## trigonal Cu$_2$Al$_3$ (11$\bar{2}$0) surface (P$\bar{3}$m1), film 8.2 angstroms in thickness
r2SCAN results
surface formation energy: 1.10 J/m^2

## orthorhombic InAlAsSb (110) surface (Pmn2$_1$), film 3.7 angstroms in thickness
LDA results
remark: doubtful: it includes the strain energy of another functional's geometry
surface formation energy: 0.55 J/m^2

## monoclinic MgCdZn$_4$O$_6$ (100) surface (C2/m), film 6.5 angstroms in thickness
WC results
remark: doubtful: it includes the strain energy of another functional's geometry
surface formation energy: 1.17 J/m^2

## tetragonal Zr$_5$Cu$_2$Al (100) surface (I4/mmm), film 4.3 angstroms in thickness
PET-MAD-S 1.6 (machine-learned potential) results
surface formation energy: 1.62 J/m^2

## tetragonal Ba$_5$Ga (110) surface (P4/mmm), film 5.8 angstroms in thickness
HSE06 results
remark: doubtful: it includes the strain energy of another functional's geometry
surface formation energy: 0.31 J/m^2

## tetragonal Rh$_4$PtGa$_5$ (101) surface (P4/mmm), film 8.6 angstroms in thickness
MACE-MPA-0 (machine-learned potential) results
surface formation energy: 1.64 J/m^2

## tetragonal CaNiSb$_2$ (100) surface (P4/nmm), film 6.5 angstroms in thickness
HSE06 results
remark: doubtful: it includes the strain energy of another functional's geometry
surface formation energy: 0.78 J/m^2

## rhombohedral Cs$_4$RbCuSb$_2$ (11$\bar{2}$0) surface (R$\bar{3}$m), film 12.7 angstroms in thickness
PET-OMAD-S (machine-learned potential) results
surface formation energy: 0.17 J/m^2

## tetragonal Ti$_4$Nb$_4$Rh (110) surface (I4/mmm), film 13.6 angstroms in thickness
r2SCAN+D3(BJ) results
surface formation energy: 2.65 J/m^2

## tetragonal YRh$_2$B$_2$C (100) surface (I4/mmm), film 9.4 angstroms in thickness
PBEsol results
surface formation energy: 2.15 J/m^2

## Ba2AuN(11-20) surface (R-3m), 14.0 Å film
r2SCAN results
surface formation energy: 0.50 J/m^2

## hexagonal ScTi$_2$Zn$_6$ (10$\bar{1}$0) surface (P6/mmm), film 12.7 angstroms in thickness
OFR2 results
remark: doubtful: it includes the strain energy of another functional's geometry
surface formation energy: 1.72 J/m^2

## cubic BaIr$_2$ (001) surface (P4$_3$32), film 6.7 angstroms in thickness
HSE06 results
remark: doubtful: it includes the strain energy of another functional's geometry
surface formation energy: 1.29 J/m^2

## orthorhombic LaIr$_2$Al$_3$ (110) surface (Cmcm), film 6.2 angstroms in thickness
PBEsol results
surface formation energy: 1.71 J/m^2

## Mg2InN (P63/mmc), (11-20) surface, 8.0 Å film
r2SCAN results
surface formation energy: 1.17 J/m^2

## Ru2GeSi (P21), (001) surface, 14.3 Å film
r2SCAN results
surface formation energy: 2.32 J/m^2

## rhombohedral TaW$_6$ (10$\bar{1}$0) surface (R$\bar{3}$), film 3.4 angstroms in thickness
PBEsol results
surface formation energy: 3.68 J/m^2

## rhombohedral Na$_4$HgP$_2$ (11$\bar{2}$0) surface (R$\bar{3}$m), film 7.5 angstroms in thickness
MACE-MPA-0 (machine-learned potential) results
surface formation energy: 0.43 J/m^2

## tetragonal Ru$_4$Ir$_5$ (100) surface (I4/mmm), film 8.1 angstroms in thickness
PBEsol results
surface formation energy: 3.47 J/m^2

## tetragonal YTi$_2$Ga$_2$ (100) surface (I4/mmm), film 8.0 angstroms in thickness
r2SCAN results
surface formation energy: 1.69 J/m^2

## ZrPS (P4/nmm), (100) surface, 5.3 Å film
r2SCAN results
surface formation energy: 1.19 J/m^2

## Sc3TaNb2C6 (C2/m), (010) surface, 14.3 Å film
vdW-DF2 results
remark: doubtful: it includes the strain energy of another functional's geometry
surface formation energy: 2.67 J/m^2

## tetragonal CoAg$_2$Cu$_2$ (001) surface (I4/mmm), film 9.0 angstroms in thickness
EAM (force field) results
surface formation energy: 0.94 J/m^2

## cubic TiMo$_2$Al (110) surface (F$\bar{4}$3m), film 4.4 angstroms in thickness
r2SCAN+rVV10 results
surface formation energy: 2.50 J/m^2